Computed values

formula & space group & functional & computed band gap E$_{g}$ [eV] \\
\hline
MnPO$_{3}$ & C2/m, No. 12 & LDA+U & 2.80 \\